DFT results

[PBEsol] (111) superlattice composed of the perovskites SrTiO3 and CaZrO3, alternating layers 2 and 2 cation planes thick, mechanically free (remark: not checked against measurements): energy relative to 0.5 perovskite SrTiO3 + 0.5 perovskite CaZrO3 = 106.0 meV per formula unit